compound, system, functional, remark, result
3C-SiC, "molybdenum replacing carbon, charge +2, Mo relaxed off the site, no free-carrier scattering", r2SCAN + T-matrix and Boltzmann transport, this method missed its lab check on dopants that give free carriers; the defect's scattering is probably a little low; may not be converged in the phonon mesh, defect density required to reduce the lattice thermal conductivity by 10% at 300 K 1.4e+18 cm^-3; defect density required to reduce the lattice thermal conductivity by 50% at 300 K 3.1e+19 cm^-3
"otherwise adsorbate-free Si0.75Ge0.25(001) 2×1 surface, epitaxially strained to Si (−1.0%)", "reaction H* + H* → H2(g) (recombinative desorption) at the two atoms of one dimer (Ge-H and Ge-H), 2.36 nm² cell", rev-vdW-DF2//r2SCAN+rVV10, r2SCAN+rVV10 missed its lab check on barriers; a higher saddle may lie on the way; one random arrangement of the alloy; other bonds change too; the surface rearranged as it relaxed, forward activation energy 1.76 eV; reverse barrier from the adsorbed products 0.92 eV
amorphous Ga2O3, "H atom (neighbours Ga at 1.60 Å (which has 4 O), Ga at 1.81 Å (3 O); nearest O at 2.38 and 2.58 Å; H at 2.22 Å) at an O vacancy holding two H (charge 0; as two H on metals; the missing O was bonded to 3 Ga; nearest metals Ga at 1.6 Å, Ga at 1.8 Å, Ga at 2.7 Å, Ga at 2.8 Å and Ga at 3.4 Å)", HSE06 on r2SCAN geometries, "such values missed their lab check, which had only other elements; a learned potential made the glass", NQCC C_Q for ²H 0.091 MHz; quadrupolar asymmetry parameter ηQ 0.13
"In-Ga-Zn oxide (amorphous, 3:1:1 metal atomic ratio)", "O atom (neighbours Ga at 1.85 Å (which has 3 O), Zn at 2.03 Å (5 O), In at 2.26 Å (6 O), In at 2.33 Å (5 O); 2.81 Å from the defect) at an O vacancy holding one H (charge +1; as H on metal; the missing O was bonded to 2 In, 1 Ga and 1 Zn; nearest metals Ga at 1.9 Å, In at 2.4 Å, In at 2.5 Å, Zn at 2.6 Å and In at 3.4 Å)", HSE06 on r2SCAN geometries, such values missed their lab check; a learned potential made the glass, ¹⁷O NMR quadrupolar coupling parameter C_Q -3.52 MHz; quadrupolar asymmetry parameter ηQ 0.59
Si(100)-(2×1) with H-Si-Si-H surface dimers, "reaction Si-H* + SiCl4 → Si-SiCl3* + HCl (ligand exchange on a hydrogen-ended surface), 1.18 nm² cell", ωB97M-V//r2SCAN+rVV10, not checked against measurements, "forward reaction barrier from the adsorbed state 2.19 eV; ΔETS with reactants at infinite separation as reference 1.80 eV; reverse barrier from the adsorbed products 1.57 eV; maximum uphill energy along the full pathway through desorption, from any state to any later one 2.19 eV"
gas-phase abstraction pathway from CrO2Cl2 + H to CrO2Cl + HCl, -, transition-state theory with Eckart tunneling on r2SCAN-D4//ωB97X-D3(BJ), not checked against measurements, log₁₀ of the second-order rate constant (cm³ molecule⁻¹ s⁻¹) in the infinite-pressure limit at 100 °C -9.6; log₁₀ of the second-order rate constant (cm³ molecule⁻¹ s⁻¹) in the infinite-pressure limit at 200 °C -9.6; log₁₀ of the second-order rate constant (cm³ molecule⁻¹ s⁻¹) in the infinite-pressure limit at 300 °C -9.7; log₁₀ of the second-order rate constant (cm³ molecule⁻¹ s⁻¹) in the infinite-pressure limit at 400 °C -9.7
pair of neutral He and Tc atoms in vacuum, lowest electronic state found, scalar-relativistic r2SCAN, -, highest occupied molecular orbital energy at a separation of 2.2 Å -3.48 eV; highest occupied molecular orbital energy at a separation of 2.4 Å -3.48 eV; highest occupied molecular orbital energy at a separation of 2.6 Å -3.50 eV
CoSi2(221) surface, "fluorite structure, unreconstructed, terrace ending in a whole Si-Co-Si layer, vicinal to (111), third lowest-energy edge termination in PBEsol at midway chemical potentials, whose least coordinated atom is Co with 4 neighbours, with 1 fewer Si atom per period than the crystal and its terraces would have", r2SCAN+rVV10 on rescaled PBEsol geometries, "not checked against measurements; run without spin, though a magnetic state lies lower", workfunction 4.77 eV
α-cristobalite SiO2(101) with 4.9 NH2 per nm², "etch step (*O)3Si(NH2) + HF(g) + NH3(g) → (*O)2SiF(NH2) + *OH + NH3(g) (HF breaking the Si-O back bond, with NH3 as the proton's relay), 1.63 nm² cell", rev-vdW-DF2//r2SCAN+rVV10, "r2SCAN+rVV10 missed its lab check on barriers; a better way to the gas may need less; the surface is metastable, as it has a lower form", "largest forward energy span between any two states of the reaction profile, including desorption 1.39 eV"
"NiSi(010) (clean surface, Pnma indexing, b = shortest axis)", "Al atom (bonded to 3 H and N, and to 2 Ni and Si of the surface) of intact adsorbed AlH3(NMe3), coverage 0.89 per nm²", r2SCAN ΔSCF on r2SCAN+rVV10 geometries, "not checked against measurements; the thin slab distorts; the surface is metastable, as it has a lower form; at best metastable, as a reacted form is lower", "core-level Al 2p3/2 binding-energy shift (relative to Al bonded to 3 H and N in gaseous AlH3(NMe3), after adding the adsorbate-free surface's work function) 0.12 eV; initial-state part of the Al 2p3/2 shift (relative to Al bonded to 3 H and N in gaseous AlH3(NMe3), after adding the adsorbate-free surface's work function) 3.14 eV; final-state (screening) part of the Al 2p3/2 shift (relative to Al bonded to 3 H and N in gaseous AlH3(NMe3), after adding the adsorbate-free surface's work function) -3.02 eV"
a 4-layer stack of H-MoTe2 in AbA BcB AbA BcB stacking, "sites lettered from the bottom, anions in capitals, in an applied vertical field D/ε0, positive upward, atoms held fixed", HSE06 on r2SCAN+rVV10 geometries, not checked against measurements, "α⊥/(ε_0A) (electronic polarizability normalized by area A, slope of potential step vs. field) 25.01 Å"
a-Si3N4 with F and NH after structural rearrangement, "recoil ejection of NH from the surface, kick along the outward normal to the group NH as a whole, which has 2 N-Si bonds to the surface and whose N lies 0.68 Å below the highest atom, 1.16 nm² cell at 0 K, one trajectory after a recoil of 8.585 eV", r2SCAN molecular dynamics, a learned potential made the glass, increase in potential energy at t = 5.41 fs 2.61 eV; increase in potential energy at t = 12.38 fs 5.12 eV; increase in potential energy at t = 25.77 fs 7.15 eV; increase in potential energy at t = 45.09 fs 7.24 eV; increase in potential energy at t = 74.13 fs 7.45 eV; increase in potential energy at t = 109.61 fs 7.30 eV
amorphous InGaZnO4 with 6.9 OH/nm², "band of the bend of OH bonded to two Zn (the 2nd highest in wavenumber of 3 such; one mode per cell), 1.2 nm² cell", rev-vdW-DF2, "not checked against measurements; one small patch, and a learned potential made the glass", "integrated IR absorption intensity per cell, polarised along the surface normal 0.1 km/mol"
"In-Ga-Zn oxide (amorphous, 4:2:3 metal atomic ratio)", "In atom (with a share of the trapped electrons; neighbours O at 2.10, 2.16, 2.20 and 2.56 Å; nearest metal In at 2.83 Å; 5.02 Å from the defect) at interstitial H (charge -1; as a hydroxyl; nearest metals Ga at 2.4 Å, Zn at 2.6 Å, Zn at 2.8 Å, In at 2.9 Å and Ga at 3.0 Å)", r2SCAN meta-GGA, "such values missed their lab check, which had only other elements; a learned potential made the glass; metals trap two of the electrons, and in HSE06 such forms are almost never as stable as charge +1", ¹¹⁵In C_Q -169 MHz; quadrupolar asymmetry parameter ηQ 0.69
(101) twin boundary of C54-structured TiSi2, with a the shortest axis and c the longest, r2SCAN meta-GGA, not checked against measurements, interfacial energy of the grain boundary 0.306 J m-2; excess volume per unit area -0.12 Å
otherwise uncovered germanium (001) surface with 2×1 periodicity, "reaction H* + H* → H2(g) (recombinative desorption) at the two atoms of one dimer (Ge-H and Sn-H), 2.56 nm² cell", r2SCAN+rVV10, the surface rearranged as it relaxed, "zero-point vibrational energy correction to the barrier height -0.08 eV; ΔE_ZPE of the reaction, with the products at infinite separation -0.11 eV"